First-principles data

Within r²SCAN-D4/SMD//B3LYP-D4, the H₃PO₄-mediated splitting of the Sn–O bond in the Sn(OH)₃-OSi(OH)₃ cluster model of tin silicate in aqueous media (3 additional explicit waters, etchant concentration 1 mol/L, via initial coordination of the entering group to the metal) (remark: this method missed its lab check; the change with temperature is unreliable; the vibrations don't confirm a saddle; the metal has fewer neighbors than in many solids, so may react far more easily than its film; the metal may hold too few waters; ωB97M-V's barriers on metals are below measured ones; forms with a further bridge, which can be much lower, were left out) is found to have a log10 of the Eyring rate constant per bond (s⁻¹) at 80 °C and 1 M etchant of 5.0 and a log10 of the Eyring rate constant per bond (s⁻¹) at 160 °C and 1 M etchant of 6.6.

aqueous-phase silicon–nitrogen bond scission by two HF in silicon nitride modeled as the Si(NH₂)₂(OH)-NHSiH₃ cluster (associative reaction path, 1 M etchant as a preformed complex, 3 added explicit waters) was studied in r²SCAN-D4/SMD//B3LYP-D4 (remark: this method missed its lab check; the change with temperature is unreliable; probably overstates the barrier, as another protonated group would leave first; ωB97M-V's Si-N barriers are far below those from measured etch rates), where its decadic logarithm of the Eyring–Polanyi rate per bond in s⁻¹ at 80 °C with the pre-formed etchant complex at 1 mol dm⁻³ equals 5.4.

Within PBE0-D3(BJ)/SMD//B3LYP-D4, the aqueous cleavage of the Si-N bond of Si(NHSiH3)(NH2)2-NH2 (a cluster model of silicon nitride) by H3PO4 (3 further explicit waters, etchant at 1 mol/L, associative path) (remark: this method missed its lab check; the change with temperature is unreliable; ωB97M-V's Si-N barriers are far below those from measured etch rates) is found to have a log10 of the Eyring rate constant per bond (s⁻¹) at 80 °C and 1 M etchant of 6.9 and a log10 of the Eyring rate constant per bond (s⁻¹) at 160 °C and 1 M etchant of 8.0.

Within ωB97M-V/C-PCM//B3LYP-D4, the aqueous cleavage of the Si-Si bond of Si(SiH3)(OH)F-SiH3 (a cluster model of silicon) by HF2⁻ (3 further explicit waters, etchant at 1 mol/L, associative path) (remark: this method missed its lab check; the change with temperature is unreliable) is found to have a log10 of the Eyring rate constant per bond (s⁻¹) at 80 °C and 1 M etchant of 3.8.

the aqueous cleavage of the Si-C bond of Si(CH2SiH3)(OH)2-CH2SiH3 (a cluster model of SiC or SiCO) by water (helped by H2PO4⁻) (with 3 extra water molecules treated explicitly, 1 mol L⁻¹ etchant, via a dissociative pathway) was studied in r²SCAN-D4/SMD//B3LYP-D4 (remark: this method missed its lab check; the change with temperature is unreliable), where its log10 of the Eyring rate constant per bond (s⁻¹) at 80 °C and 1 M etchant equals -8.6 and its log10 of the Eyring rate constant per bond (s⁻¹) at 160 °C and 1 M etchant equals -6.5.

Within ωB97M-V/C-PCM//B3LYP-D4, the cleavage of the Si–N bond of the silicon nitride cluster model Si(NH₂)₃-NH₂ by HF in aqueous solution (microsolvated by 3 extra waters, 1 mol/L etchant, associative route) (remark: this method missed its lab check; the change with temperature is unreliable; ωB97M-V's Si-N barriers are far below those from measured etch rates) is found to have a log10 of the Eyring rate constant per bond (s⁻¹) at 80 °C and 1 M etchant of 8.9.

Si-O bond breaking by the H₃PO₄/H₃O⁺ pair in the water-solvated Si(CH₃)(OH)₂-OSiH₃ cluster model of a low-dielectric-constant organosilicate (associative reaction path, 1 M etchant as a preformed complex, 3 added explicit waters) was studied in r²SCAN-D4/SMD//B3LYP-D4 (remark: this method missed its lab check; the change with temperature is unreliable), where its decadic logarithm of the Eyring–Polanyi rate per bond in s⁻¹ at 80 °C with the pre-formed etchant complex at 1 mol dm⁻³ equals 1.3 and its decadic logarithm of the Eyring–Polanyi rate per bond in s⁻¹ at 160 °C with the pre-formed etchant complex at 1 mol dm⁻³ equals 1.4.

Within PBE0-D3(BJ)/SMD//B3LYP-D4, the aqueous oxidation of the Si-Ge bond of Si(GeH3)3-GeH3 (a cluster model of SiGe) by H2O2 (3 further explicit waters, etchant at 1 mol/L, multistep oxidation) (remark: this method missed its lab check; the change with temperature is unreliable; ωB97M-V's barriers for Ge and SiGe are far above those from measured etch rates) is found to have a log10 of the Eyring rate constant per bond (s⁻¹) at 80 °C and 1 M etchant of -7.7.